| Compound | Symmetry | Functional | Remark | Result |
|---|---|---|---|---|
| CaF2-type platinum dialuminide | - | HSE06 hybrid DFT | doubtful | DOS within ~0.4 eV of E_F 0.279 states/eV per atom |
| GaPd7 | Fm-3m | GFN1-xTB (tight binding) | without LO-TO splitting | top zone-centre optical mode 212 cm-1 |